{"compound": "CaO2", "space_group": "Immm", "method": "r²SCAN shifted to the HSE06 gap", "index of refraction along a at a wavelength of 589 nm": 1.64, "refractive index n_b at 589 nm": 1.86, "refractive index along the c axis at 589 nm": 1.67, "measured": "CaO2 (tetragonal, I4/mmm): refractive index 1.895 (at 589 nm)"}
{"compound": "Tl2Ni(H2P2O7)2·2H2O", "space_group": "P-1, #2", "method": "r²SCAN+U+rVV10", "net magnetization [Bohr magnetons per atom]": 0.06}
{"compound": "ZrNb3Sn2C2", "space_group": "P3m1", "system": "119Sn Mössbauer spectrum", "method": "r2SCAN", "mean IS (vs. CaSnO3 or SnO2) [mm/s]": 1.99}
{"compound": "Y4Ga2Ge5 (yttrium gallium germanide)", "space_group": "P2/m, #10", "method": "r2SCAN", "average Bader volume per Y atom [Å^3]": 16.4, "average Bader volume per Ga atom [Å^3]": 21.4, "average Bader volume per Ge atom [Å^3]": 25.0}
{"compound": "Gd2Si2O7", "space_group": "P21/c, #14", "method": "r2SCAN", "stiffness matrix element C44 [GPa]": 44.2, "stiffness matrix element C55 [GPa]": 46.3, "stiffness matrix element C66 [GPa]": 35.6, "stiffness matrix element C15 [GPa]": 9.4, "stiffness matrix element C25 [GPa]": 14.1, "stiffness matrix element C35 [GPa]": 26.1}
{"compound": "Mo2O4(P2O7)", "space_group": "Pnma, #62", "method": "HSE06", "calculated bandgap [eV]": 4.22}
{"compound": "La8P3Se4S", "space_group": "R-3m", "method": "r²SCAN+rVV10", "occupied Se 4p band center relative to the Fermi level [eV]": -4.16, "S 3p electron count per atom (filled states)": 4.5, "occupied S 3p band center relative to the Fermi level [eV]": -4.54}
{"compound": "CaNi4P2 (calcium nickel phosphide)", "space_group": "R-3m, #166", "method": "r2SCAN", "Ca 3d projected DOS at the Fermi level (states/eV per Ca atom)": 0.27, "Ni 3d projected DOS at the Fermi level (states/eV per Ni atom)": 0.65, "P 3p projected DOS at the Fermi level (states/eV per P atom)": 0.37}
{"compound": "RaSrGa4O8 (radium strontium gallium oxide)", "space_group": "Imm2, #44", "method": "r²SCAN shifted to the HSE06 gap", "photon energy at which the direct absorption coefficient reaches 1 μm⁻¹ [eV]": 4.87, "calculated absorption onset energy minus bandgap [eV]": 0.04, "photon energy at which the direct absorption coefficient reaches 10 μm⁻¹ [eV]": 5.43, "linear absorption coefficient (direct transitions, 589 nm) [per μm]": 0.00, "theoretical maximum power conversion efficiency of a 0.5 μm thick solar cell from direct absorption [%]": 0.0}
{"compound": "Mg13Co intermetallic", "space_group": "C2/m, #12", "method": "r2SCAN", "atomic volume [Å^3/atom]": 21.2}
{"compound": "Sr2MnO3F", "space_group": "P4/nmm, #129", "method": "r²SCAN+U shifted to the HSE06 gap", "n(E ⊥ c) at 589 nm": 1.97, "refractive index along the c axis at 589 nm": 1.83}
{"compound": "Li2B6O9F2", "space_group": "Cc", "method": "r2SCAN", "energy separation between the two highest valence bands [eV]": 0.00}
{"compound": "RbCuPdF5", "space_group": "Pnma", "method": "r²SCAN+U", "Rb 4p electron count per atom (filled states)": 6.0, "rubidium 4p band centre (filled states only, valence band top at zero) [eV]": -9.57, "Cu 3d electron count per atom (filled states)": 9.1, "copper 3d band centre (filled states only, valence band top at zero) [eV]": -4.39, "Pd 4d electron count per atom (filled states)": 8.4, "palladium 4d band centre (filled states only, valence band top at zero) [eV]": -1.81}
{"compound": "AlMo4S8 (aluminum molybdenum sulfide)", "space_group": "R3m, #160", "method": "r2SCAN", "pressure coefficient of the band gap dE_g/dP [meV/GPa]": -14.8, "calculated derivative of the band gap with respect to ln V [eV]": 1.45, "calculated direct band gap deformation potential ∂E_g,dir/∂ln V [eV]": 0.99, "normalized volume derivative of the magnetic moment, (V/M)(dM/dV)": 0.47, "incompressibility K [GPa]": 98.1}
{"compound": "Cs2CaZnAs2 (cesium calcium zinc arsenide)", "space_group": "Ibam, #72", "method": "r²SCAN+rVV10 shifted to the HSE06 gap", "index of refraction along a at a wavelength of 589 nm": 3.19, "refractive index n_b at 589 nm": 2.93, "refractive index along the c axis at 589 nm": 3.22}
{"compound": "YPd2Si2 (yttrium palladium silicide)", "space_group": "I4/mmm, #139", "method": "r2SCAN", "real part of the dielectric function at 633 nm": -5.7, "imaginary relative permittivity (2nk) at 633 nm": 12}
{"compound": "Ca6NiN5", "space_group": "P63/mcm", "method": "r2SCAN", "Ni 3d electron count per atom (filled states)": 8.3, "nickel 3d band centre (filled states only, valence band top at zero) [eV]": -2.82, "N 2p electron count per atom (filled states)": 4.7, "nitrogen 2p band centre (filled states only, valence band top at zero) [eV]": -1.91}
{"compound": "Hf6MnSb2 (hafnium manganese antimonide)", "space_group": "P-62m, #189", "method": "r2SCAN", "electronic density of states at the Fermi level N(E_F) [per eV per atom]": 0.41}
{"compound": "ZrV(PO4)2", "space_group": "C2/m, #12", "method": "r²SCAN+U", "bulk elastic modulus [GPa]": 94}
{"compound": "NaAuIn2 intermetallic", "space_group": "Cmcm, #63", "method": "r2SCAN", "wavelength at the reflectance minimum [nm]": 410, "reflectivity at the dip [%]": 58}
{"compound": "ZrNiRhPd intermetallic", "space_group": "Pmmm, #47", "method": "r2SCAN", "atomic volume [Å^3/atom]": 14.7}
{"compound": "Zr2V3Rh intermetallic", "space_group": "R-3m, #166", "method": "r2SCAN", "electric field gradient V_zz at Zr [×10²¹ V/m²]": -4.50, "η of the EFG at Zr": 0.00, "Zr quadrupolar coupling constant C_Q (absolute value) [MHz]": 19.1, "max. NQR freq. (Zr) [MHz]": 5.74, "electric field gradient V_zz at V [×10²¹ V/m²]": 1.10, "η of the EFG at V": 0.58}
{"compound": "Cr3N", "space_group": "C2221", "method": "r2SCAN", "highest spin moment in any atom-centred sphere [Bohr magnetons]": 2.34, "energy of the lowest competing magnetic order relative to the lowest altermagnetic order [meV per magnetic atom]": -156}
{"compound": "K2CoI4", "space_group": "P21/m", "method": "r²SCAN+U+rVV10", "m_e* [m_e]": 18.00}